Computed values

| Formula | Symmetry | Case | expt. | Functional | Remark | Result |
|---|---|---|---|---|---|---|
| WC-type ruthenium monoboride | - | (11-20) surface, 9.9 Å thick film | - | HSE06 | - | density of states N(E) averaged over approximately E_F ± 0.2 eV 0.269 states/eV per atom |
| Cu2GeSeTe2 | Cmc21 | neutral Ge-on-Se antisite, 36-atom cell, from the pure elements | - | r2SCAN | - | formation energy E_f 0.86 eV |
| IrZrSi | Pnma, #62 | (100) surface, 13.0 Å thick film | bulk IrZrSi (C37 (Co2Si type), Pnma): band gap = 0 eV (a metal, no gap) | HISS+SOC | - | calculated electronic band gap 0.00 eV |
| AuNiLa2Mg4 | Amm2, #38 | neutral interstitial La, cell size N_atoms = 32 | - | vdW-DF3-opt1 | - | density of states N(E) averaged over approximately E_F ± 0.4 eV 0.667 states/eV per atom |
| ZrS2 (zirconium disulfide) | P21/m, #11 | (100) surface, 14.4 Å thick film | - | EV93 | - | conduction band minimum below the vacuum level 4.30 eV |
| SrZrN2 | Imma | - | - | HSE06 | - | V/N 14.4 Å³/atom |
| HgLi4P2 | R-3m, #166 | Mn-for-Li substitution (6-fold site), 1 out of 16 | - | HSE03 | doubtful: the moment doesn't fit the electron count, so bands are partly filled on this k-mesh | calculated HOMO-LUMO energy gap ΔE_HL 0.000 eV; M_tot per cell 4.25 μ_B; largest atomic spin magnetic moment 4.258 μ_B |
| CrF5 (chromium pentafluoride) | Pbcm, #57 | vanadium-for-Cr substitution, 1 out of 4 | - | r2SCAN+rVV10 | - | c-axis lattice parameter 5.479 Å; doped-site bond distance d_avg, averaged over the 4 nearest neighbours 1.715 Å; per-atom volume change ΔV/V_0 0.501 % |
| Nb2CSe2 | - | P-for-C substitution in a sheet, 1 out of 9 | - | LDA | - | work function Φ 5.25 eV |
| GaPt6Ba2As | R-3m, #166 | (11-20) surface, 13.4 Å thick film | - | PET-OMat-S (machine-learned potential) | - | surface energy γ 0.77 J m⁻² |
| YBiO4 | I41/amd | - | - | MACE-MPA-0 (machine-learned potential) | - | E_f -2.00 eV atom⁻¹ |
| ReMo3S4Se4 | Imm2, #44 | W-for-Mo substitution (next to 4 S and 2 Se), 1 out of 6 | - | rVV10 | doubtful: the average over energy may be far from the value at the Fermi level itself, and can even change the other way | density of states N(E) averaged over approximately E_F ± 0.4 eV 0.257 states/eV per atom |
| MnCuBaSe3 | Cmcm, #63 | (110) surface, 3.8 Å thick film | - | r2SCAN | - | conduction band minimum below the vacuum level 4.43 eV |
| AlPd6Mo | P4/mmm, #123 | neutral Pd vacancy (next to 4 Al and 8 Pd), cell size N_atoms = 32 | - | PBEsol | - | density of states N(E) averaged over approximately E_F ± 0.4 eV 0.715 states/eV per atom; spin polarization near E_F 11.20 %; M_tot per cell 2.11 μ_B; largest atomic spin magnetic moment 0.387 μ_B |
| Au2Si | Fm-3m, #225 | As-for-Si substitution, 1 out of 16 | - | OFR2 | - | density of states N(E) averaged over approximately E_F ± 0.4 eV 0.380 states/eV per atom |
| In4P3As | P3m1, #156 | (11-20) surface, 10.5 Å thick film | - | HSE06 | - | mean nearest-neighbour (NN) spacing 2.540 Å; film thickness (nucleus to nucleus) 9.099 Å; shortest interatomic distance d_min 2.484 Å |
| Ta2Te3 | - | neutral Te vacancy (site 3 of 3) in a sheet, 30-atom cell | - | PBEsol | - | work function Φ 4.33 eV |
| ScHfN | P3m1 | - | - | vdW-DF-cx | - | density of states N(E) averaged over approximately E_F ± 0.4 eV 0.727 states/eV per atom |
| KRb2At3 | P-3m1, #164 | (11-20) surface, 10.4 Å thick film | - | BEEF-vdW | - | conduction band minimum below the vacuum level 2.67 eV |
| AlBAs2 | R3m | - | - | r2SCAN+D3(BJ) | - | calculated minimum vertical band gap 0.897 eV |
| Sc2ZnVO6 | P1 | neutral O vacancy (site 5 of 6), 30-atom cell | - | PBEsol | - | M_tot per cell 5 μ_B; largest atomic spin magnetic moment 1.185 μ_B |
| Al3Co2 | R-3m, #166 | (10-11) surface, 4.7 Å thick film | - | HSE06 | doubtful | spin polarization near E_F 38.14 % |
| arsenopyrite-type FeAsSe | - | - | - | HSE06 | doubtful: it includes the strain energy of another functional's geometry | E_f -0.03 eV atom⁻¹ |
| Al2BaSe2Te2 | Cccm, #66 | neutral Se vacancy, 28-atom supercell, referenced to the pure elements | - | LDA | doubtful: it includes the strain energy of another functional's geometry | formation energy E_f 3.23 eV |
| Mg2Al2Se5 | P-3m1 | sheet, 2 layers | - | r2SCAN+D3(BJ) | - | valence band maximum below the vacuum level 5.14 eV |
| BaGdO3 | R-3c | - | - | HSE06 | - | calculated electronic band gap 0.00 eV |
| Si2CN4 | Pc | Se substituting for Si, 1 in 8 | - | LDA | - | substitution energy 6.44 eV |
| La3Sc2Ge3 | P63/mcm | neutral Ge-on-Sc antisite, 32-atom cell, from the pure elements | - | PBEsol | - | formation energy E_f 0.18 eV |
| VNbO5 | Pnma, #62 | - | - | HLE16 | - | calculated widest DOS gap near the Fermi level E_F 1.873 eV; calculated HOMO-LUMO energy gap ΔE_HL 1.873 eV |
| CoRuLaB2 | I-4m2, #119 | (100) surface, 11.3 Å thick film | - | PBEsol | - | surface energy γ 2.38 J m⁻² |
| Ag2Al | P4/nmm | (100) surface, 10.0 Å film | - | PET-OMAD-S (machine-learned potential) | - | surface energy γ 1.18 J m⁻² |
| CaTi2Ga4 | I4/mmm | - | - | PET-OMat-S (machine-learned potential) | - | B_0 76 GPa |